DFT results

With r2SCAN, we obtain for the Cs-Sc-Ir-Sn compound CsSc3Ir2Sn (space group #139) a density of 5.98 g/cm³, an energy above competing phases of 105 meV/atom, a cohesive energy of 5.08 eV/atom and a states at Fermi level of 0.37 per eV per atom. Calculations on MnIn22SiAs8Se24 (space group #8) with r2SCAN+rVV10 yield a density of 5.24 g/cm³, an energy above competing phases of 35 meV/atom and a cohesive energy of 3.34 eV/atom. With r2SCAN+rVV10, we obtain for Bi2PtIr2Te4 (space group P-3m1) a density of 11.15 g/cm³, an energy above competing phases of 67 meV/atom, a cohesive energy of 4.33 eV/atom and a states at Fermi level of 0.56 per eV per atom. With r2SCAN, we obtain for MgSeO4·2H2O (space group #220) a density of 2.84 g/cm³, an energy above competing phases of 48 meV/atom and a cohesive energy of 3.83 eV/atom. With r2SCAN, we obtain for CsNb16V9Cr12Si6Bi2 (space group #187) a density of 7.29 g/cm³, an energy above competing phases of 109 meV/atom, a cohesive energy of 4.99 eV/atom and a states at Fermi level of 0.55 per eV per atom. Calculations on InZrTe (indium zirconium telluride) (space group #129) with r2SCAN+rVV10 yield a density of 7.70 g/cm³, an energy above competing phases of 38 meV/atom, a cohesive energy of 4.43 eV/atom and a states at Fermi level of 0.49 per eV per atom. With r2SCAN, we obtain for thallium(I) uranate (Tl2UO4) (space group #55) (spin-restricted) a density of 8.90 g/cm³ and a cohesive energy of 5.25 eV/atom. With r2SCAN, we obtain for the Ti-Bi compound TiBi2 (space group #70) a density of 10.61 g/cm³, an energy above competing phases of 3 meV/atom, a cohesive energy of 3.24 eV/atom and a states at Fermi level of 0.40 per eV per atom.